formula & space group & method & direct absorption edge (α = 1 μm⁻¹) [eV] & theoretical energy difference ΔE (absorption onset minus band gap) [eV] & direct absorption edge (α = 10 μm⁻¹) [eV] & direct absorption coefficient at 589 nm [per μm] & maximum theoretical PV efficiency for a 0.5-micrometer-thick absorber (direct absorption only) [%] \\
\hline
Ca2InCl5 & Cmcm & r²SCAN+rVV10 shifted to the HSE06 gap & 4.83 & 0.44 & 4.89 & 0.00 & 0.0 \\
C10H13N3O7 & P21 & r²SCAN+rVV10 shifted to the HSE06 gap & 3.89 & 0.01 & 4.40 & 0.00 & 0.1 \\